Simulation summary

DFT (LDA) run on bilayer of MoSSe (Se-Mo-S from the bottom) on MoSSe (S-Mo-Se from the bottom) sliding from AbA BcB to AbA CaC stacking, strain: -4% biaxial, stacking order: bottom → top, anions: uppercase (remark: the same calculation in r2SCAN+rVV10 missed its lab check) finished: shear domain wall width (Frenkel-Kontorova model) = 4.61 nm